{"formula": "MgHfIrTl", "sg": "F-43m", "xc": "DFT (LDA)", "remark": "without LO-TO splitting", "highest phonon wavenumber at q = 0 (without LO–TO splitting) [cm-1]": 290}
{"formula": "MgZn4Te2Se3", "sg": "Cm", "xc": "PBEsol+D3", "remark": "doubtful: it includes the strain energy of another functional's geometry", "formation energy per atom [eV per atom]": -0.6}
{"formula": "Fr2TlInI6", "sg": "Fm-3m", "xc": "HLE16", "calculated bandgap [eV]": 1.5}
{"formula": "Na2ZnGeS3Te", "sg": "Cm", "xc": "WC", "harmonic mean of the directional hole effective masses [m₀]": 0.839}
{"formula": "HfZr2Cu", "sg": "P4/mmm", "xc": "PET-OMat-S (machine-learned potential)", "remark": "without LO-TO splitting", "highest phonon wavenumber at q = 0 (without LO–TO splitting) [cm-1]": 176}
{"formula": "Mg2Y3Sc", "sg": "P4/mmm", "case": "ε = +3% along [100], all other strain components zero", "xc": "DFT-PBEsol", "remark": "without LO-TO splitting", "highest phonon wavenumber at q = 0 (without LO–TO splitting) [cm-1]": 216}
{"formula": "YNi", "sg": "Pm-3m", "case": "on the lattice of YPt", "xc": "r2SCAN+rVV10", "DOS within ~0.2 eV of EF [states/eV per atom]": 0.707, "average vF [10⁵ m/s]": 6.085, "maximum local spin moment [μB]": 0.000, "direction-averaged ωp [eV]": 5.894, "⟨ρλ⟩ (orientational average) [10⁻¹⁶ Ω m²]": 8.867}
{"formula": "ottemannite (Sn2S3)", "case": "under uniaxial strain of +0.5% in the [010] direction", "xc": "DFT-r2SCAN", "E(ε) − E(0) [meV atom⁻¹]": 0.145, "uniaxial stress σ (positive in tension) [GPa]": 0.374}
{"formula": "BeCd2Se3", "sg": "P3m1", "xc": "DFT-r2SCAN", "lowest zone-center optical phonon frequency (negative if imaginary) [cm-1]": 22.67, "κl,avg (300 K) [W m-1 K-1]": 2.049, "lattice thermal conductivity perpendicular to the c axis at 300 K [W m-1 K-1]": 2.125, "κl,avg (300 K, no isotope scattering) [W m-1 K-1]": 2.077}
{"formula": "Pb2InTaO6", "sg": "P4/mmm", "xc": "DFT-HSE06", "mass density [g/cm3]": 9.700, "average nearest-neighbor distance [angstrom]": 2.151, "lattice parameter a [angstrom]": 4.081, "c [angstrom]": 8.286, "average In-site bond length (6 nearest neighbors) [angstrom]": 2.094}
{"formula": "InGa2P3", "sg": "I-4m2", "case": "+2.4% biaxial strain in the (001) plane", "xc": "MS2", "calculated min. direct gap [eV]": 1.457}
{"formula": "ScGa3Al2", "sg": "P-3m1", "xc": "DFT-HSE06", "remark": "doubtful: it includes the strain energy of another functional's geometry", "formation energy per atom [eV per atom]": -0.3}
{"formula": "Ba3Cr2S6", "sg": "I4/mmm", "xc": "PET-OMat-S (machine-learned potential)", "Voigt–Reuss–Hill shear modulus [GPa]": 22.18, "Young's modulus E in the Hill approximation [GPa]": 58.01, "elastic stiffness coefficient c11 [GPa]": 84.70, "elastic stiffness coefficient c12 [GPa]": 48.46, "elastic stiffness coefficient c13 [GPa]": 26.36, "elastic stiffness coefficient c33 [GPa]": 83.51}
{"formula": "Ca2TaN3", "sg": "C2/c", "xc": "DFT-PBEsol", "formation energy per atom [eV per atom]": -1.4}
{"formula": "Mg2La2Sb2N", "sg": "I4/mmm", "xc": "DFT-PBEsol", "lowest zone-center optical phonon frequency (negative if imaginary) [cm-1]": 71.05, "basal-plane ρe-ph at 300 K [μΩ·cm]": 19.64, "300 K lattice-scattering resistivity along c [μΩ·cm]": 47.61, "e-ph coupling constant": 0.221, "conduction-electron mean free path at 300 K [nm]": 10.26}
{"formula": "NaLiAu2F8", "sg": "C2/m", "case": "+3.6% isotropic strain within the (001) plane", "xc": "PBE0", "mean atomic volume [Å3/atom]": 15}